| formula | symmetry | method | Drude plasma frequency [eV] | rms Fermi velocity ⟨v_F²⟩^(1/2) [×10⁵ m/s] | ρ_0λ product [×10⁻¹⁶ Ω m²] | smallest principal plasma frequency [eV] | maximum plasma frequency [eV] | ρ_0λ along the best axis [×10⁻¹⁶ Ω m²] |
|---|---|---|---|---|---|---|---|---|
| ScHf₂Pd₄Si₄ | Immm, No. 71 | r2SCAN | 2.52 | 2.90 | 27.2 | 1.98 | 3.14 | 20.2 |